DFT results

r2SCAN meta-GGA predicts that Y2RuRh (Fm-3m) has a calculated band gap of 0.00 eV.